First-principles data

crystal; symmetry; system; theory; remark; result
Os on Pt(111) in pseudomorphic registry; -; 3-monolayer film; r2SCAN+rVV10; the slab's magnetism may be an artefact; "surface work function 5.38 eV; minimum first-layer–substrate Pt distance 2.73 angstrom; Bader charge per atom in the first layer 0.11 e; layer-resolved Hirshfeld spin moment per atom of the top layer, absolute value 0.00 μ_B; d-band center (ε_d) of the topmost layer relative to E_F -1.62 eV"
I-covered Pt(111) at a coverage of 5.0 I atoms/nm², starting from the clean surface; -; cell area 0.80 nm²; RPBE//r2SCAN+rVV10; "r2SCAN+rVV10 missed its lab check on level shifts; r2SCAN+rVV10's magnetism here may be an artefact"; "surface work function 4.20 eV; Δφ vs. the unmodified surface -1.30 eV"
W on Pd(100) in pseudomorphic registry; -; 3-monolayer film; r2SCAN+rVV10; the slab's magnetism may be an artefact; "surface work function 4.91 eV; minimum first-layer–substrate Pd distance 2.71 angstrom; Bader charge per atom in the first layer 0.38 e; layer-resolved Hirshfeld spin moment per atom of the top layer, absolute value 0.00 μ_B; d-band center (ε_d) of the topmost layer relative to E_F 0.00 eV"
free-standing graphene with a four-atom hole (one C and its three neighbours); -; supercell containing 68 atoms, periodic in-plane; r2SCAN+rVV10; -; work function 4.84 eV
Nb; Im-3m; free-standing 0.49 nm diameter [111] nanowire, 3 atoms per repeat; PBEsol on rescaled r2SCAN geometries; this method missed its lab check on elements' work functions; Φ 3.96 eV
CHC(ads) on Rh(111); -; A = 1.01 nm²; rev-vdW-DF2; the surface itself rearranges; "Φ at 4.0 adsorbates per nm² 4.66 eV; average Bader charge per adsorbate at a coverage of 4.0 nm⁻² -0.50 e; Φ at 5.0 adsorbates per nm² 4.50 eV; average Bader charge per adsorbate at a coverage of 5.0 nm⁻² -0.48 e; Φ at 6.0 adsorbates per nm² 4.31 eV; average Bader charge per adsorbate at a coverage of 6.0 nm⁻² -0.44 e"
an adlayer of CO on Si-terminated ZrSi2(021) (axes c < a < b); -; 0.92 nm² cell; rev-vdW-DF2; -; "Φ at 1.1 adsorbates per nm² 5.08 eV; average Bader charge per adsorbate at a coverage of 1.1 nm⁻² -0.35 e; Φ at 4.4 adsorbates per nm² 5.39 eV; average Bader charge per adsorbate at a coverage of 4.4 nm⁻² -0.34 e; Φ at 6.6 adsorbates per nm² 5.55 eV; average Bader charge per adsorbate at a coverage of 6.6 nm⁻² -0.33 e"
TiN(100) surface carrying 5.6 adsorbed bromine atoms per nm², with no adsorbates beforehand; -; cell area 0.71 nm²; r2SCAN+rVV10; -; "surface work function 5.79 eV; Δφ vs. the unmodified surface 2.99 eV"
CO on Si-terminated t-MoSi₂(112); -; A = 1.24 nm²; rev-vdW-DF2; "the surface itself rearranges; at best metastable in rev-vdW-DF2"; "Φ at 11.3 adsorbates per nm² 5.84 eV; average Bader charge per adsorbate at a coverage of 11.3 nm⁻² -0.87 e; Φ at 14.5 adsorbates per nm² 5.71 eV; average Bader charge per adsorbate at a coverage of 14.5 nm⁻² -0.92 e"
Ru on Mo(100) in pseudomorphic registry; -; 2-monolayer film; r2SCAN+rVV10; the slab's magnetism may be an artefact; "surface work function 4.53 eV; minimum first-layer–substrate Mo distance 2.70 angstrom; Bader charge per atom in the first layer -0.25 e; layer-resolved Hirshfeld spin moment per atom of the top layer, absolute value 0.66 μ_B; d-band center (ε_d) of the topmost layer relative to E_F -1.46 eV"
Al(CH₃)(ads) on Mo(321); -; A = 1.11 nm²; rev-vdW-DF2; a forced packing, past saturation; "Φ at 13.5 adsorbates per nm² 4.31 eV; average Bader charge per adsorbate at a coverage of 13.5 nm⁻² 0.37 e"
pseudomorphic Pt on Au(110); -; 1 monolayer; r2SCAN+rVV10; -; "surface work function 5.25 eV; minimum first-layer–substrate Au distance 2.68 angstrom; Bader charge per atom in the first layer -0.08 e; layer-resolved Hirshfeld spin moment per atom of the top layer, absolute value 0.00 μ_B; d-band center (ε_d) of the topmost layer relative to E_F -1.88 eV"
CH₃C adlayer on the Mo/N-terminated β-Mo₂N(001) surface; -; A = 1.08 nm²; rev-vdW-DF2; -; "Φ at 7.4 adsorbates per nm² 3.09 eV; average Bader charge per adsorbate at a coverage of 7.4 nm⁻² -0.75 e; Φ at 8.3 adsorbates per nm² 2.91 eV; average Bader charge per adsorbate at a coverage of 8.3 nm⁻² -0.68 e; Φ at 9.3 adsorbates per nm² 2.89 eV; average Bader charge per adsorbate at a coverage of 9.3 nm⁻² -0.61 e"
adlayer of IrCp on Si-terminated IrSi(011) (axes b < a < c); -; A = 1.57 nm²; rev-vdW-DF2; -; "Φ at 2.5 adsorbates per nm² 3.58 eV; average Bader charge per adsorbate at a coverage of 2.5 nm⁻² -0.54 e; Φ at 3.2 adsorbates per nm² 3.46 eV; average Bader charge per adsorbate at a coverage of 3.2 nm⁻² -0.53 e; Φ at 3.8 adsorbates per nm² 3.50 eV; average Bader charge per adsorbate at a coverage of 3.8 nm⁻² -0.59 e"
an adlayer of atomic F on Ru/Si-terminated CsCl-type RuSi(110); -; 0.97 nm² cell; rev-vdW-DF2; "the surface itself rearranges; may be far too high, as forms that rebuild the surface were set aside"; "Φ at 16.5 adsorbates per nm² 6.89 eV; average Bader charge per adsorbate at a coverage of 16.5 nm⁻² -0.84 e"
adsorbed CH₃C layer on the Si-terminated (210) surface of HfSi (lattice constants b < c < a); -; A = 1.07 nm²; rev-vdW-DF2; -; "Φ at 11.2 adsorbates per nm² 3.49 eV; average Bader charge per adsorbate at a coverage of 11.2 nm⁻² -1.45 e"
atomic Al adlayer on Ni(111); -; A = 0.85 nm²; rev-vdW-DF2; -; "Φ at 14.2 adsorbates per nm² 4.59 eV; Φ at 15.3 adsorbates per nm² 4.45 eV; average Bader charge per adsorbate at a coverage of 15.3 nm⁻² 0.60 e; Φ at 18.9 adsorbates per nm² 4.23 eV"
H-covered Al(110) at a coverage of 26.7 H atoms/nm², starting from the clean surface; -; cell area 0.90 nm²; r2SCAN+rVV10; "a rebuilt layer, which a real surface needn't reach; this method missed its lab check on level shifts"; "surface work function 3.32 eV; Δφ vs. the unmodified surface -0.86 eV"
W; Im3̄m; unsupported nanowire of diameter 0.43 nm with its axis along [110], made, 4-atom repeat unit; RPBE on rescaled r2SCAN geometries; this method missed its lab check on elements' work functions; Φ 3.61 eV
NH adsorbed on Co/Si-terminated CoSi(100); -; A = 1.17 nm²; rev-vdW-DF2; the surface itself rearranges; "Φ at 17.9 adsorbates per nm² 3.87 eV; average Bader charge per adsorbate at a coverage of 17.9 nm⁻² -1.21 e; Φ at 20.5 adsorbates per nm² 4.39 eV; average Bader charge per adsorbate at a coverage of 20.5 nm⁻² -1.14 e"
one calcium atom on free-standing graphene with a six-atom hole (one ring) whose 6 rim atoms are replaced by oxygen; -; adsorption minimum, periodically repeated 66-atom sheet; r2SCAN+rVV10; -; work function on the side with the atom 3.23 eV
layer of CH₃O adsorbed on the silicon-terminated (021) face of C49-TiSi₂ (indexed with a < c < b); -; A = 1.36 nm²; rev-vdW-DF2; -; "Φ at 0.7 adsorbates per nm² 4.52 eV; average Bader charge per adsorbate at a coverage of 0.7 nm⁻² -0.80 e; Φ at 3.7 adsorbates per nm² 3.24 eV; average Bader charge per adsorbate at a coverage of 3.7 nm⁻² -0.82 e; Φ at 5.2 adsorbates per nm² 3.32 eV; average Bader charge per adsorbate at a coverage of 5.2 nm⁻² -0.83 e"
adlayer of MoCp on Si-terminated Mo3Si(110); -; A = 2.03 nm²; rev-vdW-DF2; -; "Φ at 2.0 adsorbates per nm² 3.81 eV; average Bader charge per adsorbate at a coverage of 2.0 nm⁻² 0.24 e; Φ at 3.0 adsorbates per nm² 3.75 eV; average Bader charge per adsorbate at a coverage of 3.0 nm⁻² 0.15 e; Φ at 3.4 adsorbates per nm² 3.77 eV; average Bader charge per adsorbate at a coverage of 3.4 nm⁻² 0.13 e"
Cu atom adsorbed on divacancy-defective free-standing graphene; -; adsorption minimum, periodically repeated 70-atom sheet; r2SCAN+rVV10; -; work function on the side with the atom 4.82 eV
NbP; I4₁md; isolated 0.66 nm thick (112) slab, asymmetric slab of 6 atomic layers, Nb-terminated top surface; r2SCAN; "this method missed its lab check on elements' work functions; magnetic here, unlike the bulk, perhaps spuriously"; WF (avg. of top and bottom faces) 4.18 eV
Co; P63/mmc; free-standing 0.87 nm diameter [2-1-10] nanowire, 14 atoms per repeat; r2SCAN on rescaled PBEsol geometries; this method missed its lab check on elements' work functions; Φ 4.49 eV
Ir; Fm3̄m; isolated 0.19 nm thick (100) slab, thickness of 1 atomic plane; r2SCAN; "this method missed its lab check on elements' work functions; the relaxation wasn't fully converged; magnetic here, unlike the bulk, perhaps spuriously"; Φ 5.71 eV
an adlayer of EtCp on Ni/Si-terminated NiSi(010) (axes b < a < c); -; 1.16 nm² cell; rev-vdW-DF2; -; "Φ at 0.9 adsorbates per nm² 4.22 eV; average Bader charge per adsorbate at a coverage of 0.9 nm⁻² -1.74 e; Φ at 1.7 adsorbates per nm² 3.68 eV; average Bader charge per adsorbate at a coverage of 1.7 nm⁻² -1.57 e; Φ at 2.6 adsorbates per nm² 3.47 eV; average Bader charge per adsorbate at a coverage of 2.6 nm⁻² -1.49 e"
MoP; P6̄m2; unsupported nanowire of diameter 0.44 nm with its axis along [101̄0], made, 6 atoms/cell, cell formula Mo₃P₃; r2SCAN; "this method missed its lab check on elements' work functions; partly reconstructed from the ideal cut; magnetic here, unlike the bulk, perhaps spuriously"; Φ 4.62 eV
an adlayer of NO on Hf/N-terminated HfN(100); -; 1.03 nm² cell; rev-vdW-DF2; -; "Φ at 1.0 adsorbates per nm² 3.55 eV; average Bader charge per adsorbate at a coverage of 1.0 nm⁻² -1.34 e; Φ at 1.9 adsorbates per nm² 4.30 eV; average Bader charge per adsorbate at a coverage of 1.9 nm⁻² -1.30 e; Φ at 2.9 adsorbates per nm² 5.08 eV; average Bader charge per adsorbate at a coverage of 2.9 nm⁻² -1.26 e"
an adlayer of CH3CH(CH2)CH3 on Al/Sc-terminated Al3Sc(111); -; 1.16 nm² cell; rev-vdW-DF2; -; "Φ at 3.4 adsorbates per nm² 3.69 eV; average Bader charge per adsorbate at a coverage of 3.4 nm⁻² -0.77 e; Φ at 4.3 adsorbates per nm² 3.55 eV; average Bader charge per adsorbate at a coverage of 4.3 nm⁻² -0.76 e; Φ at 5.2 adsorbates per nm² 3.35 eV; average Bader charge per adsorbate at a coverage of 5.2 nm⁻² -0.77 e"
pseudomorphic Re on Rh(110); -; 3 monolayers; r2SCAN+rVV10; the slab's magnetism may be an artefact; "surface work function 4.71 eV; minimum first-layer–substrate Rh distance 2.68 angstrom; Bader charge per atom in the first layer 0.32 e; layer-resolved Hirshfeld spin moment per atom of the top layer, absolute value 0.01 μ_B; d-band center (ε_d) of the topmost layer relative to E_F -0.77 eV"